DFT results

With r2SCAN molecular dynamics, we obtain for the recoil ejection of C from the surface of freestanding graphene (single trajectory, 22.07 eV given to the C atom on top of the slab (3 C-C bonds to the surface), directed 25° off the outward normal along a random unobstructed azimuth, 3.91 nm² lateral cell, 0 K) a restoring force F acting on the recoiling C atom at 35.94 fs of 0.58 eV/Å and a restoring force F acting on the recoiling C atom at 44.63 fs of 0.26 eV/Å.